DFT-PBEsol gives Al1 B2 N4 Sc1 (space group P3m1) (2:2 superlattice) a hole effective mass (harmonic mean over directions) of 0.971 m₀. PBE+D3 predicts that a two-dimensional crystal of Ga1 S1 Sb1 Se2 (180°-twisted bilayer, Se-on-S stacking) (remark: doubtful) has an electron affinity (EA) of 4.87 eV. HSE06@PBE predicts that a two-dimensional crystal of Sb2 Se1 Te2 (180°-twisted bilayer, Te-on-Se stacking) (remark: doubtful) has an ionization potential (IP) of 5.42 eV. HSEsol gives a sheet of MoS2 (two layers, turned 180°, S over Mo) an ionization potential (IP) of 5.89 eV. MACE-MPA-0 (machine-learned potential) gives Al1 Ga3 N2 P2 (space group Cm) a K_0 of 87 GPa. PBE+D3(BJ) gives a two-dimensional crystal of Mo1 Se1 Te1 (180°-twisted bilayer, Te-on-Mo stacking) (remark: doubtful) an electron affinity (EA) of 4.70 eV. hybrid DFT (HSE06) gives a two-dimensional crystal of Bi2 Se1 Te2 (parallel bilayer, Te-on-Se stacking) an electron affinity (EA) of 4.48 eV. DFT (r2SCAN) gives Al2 Co2 Nb1 Pt2 Ti1 (space group Pmmm) (1:1 superlattice) an enthalpy of formation of -0.53 eV atom⁻¹. MACE-MPA-0 (machine-learned potential) gives Co1 Cu2 Ni1 (space group P2/m) (1:1 superlattice) a V/N of 11.4 Å^3/atom. DFT (r2SCAN) gives a two-dimensional crystal of As1 Br1 Cd2 (180°-twisted bilayer, Cd-on-Br stacking) (remark: doubtful) a WF of 4.58 eV. PET-OMat-S (machine-learned potential) predicts that C3 Nb1 Ta2 (space group P-62m) has a c44 of 66.79 GPa and a maximum zone-centre vibrational frequency of the computational cell of 608.8 1/cm. PBE+D3(BJ) predicts that Mo2 S2 Se1 Te1 (space group R3m) (2:2 superlattice) has a V/N of 19.4 Å^3/atom.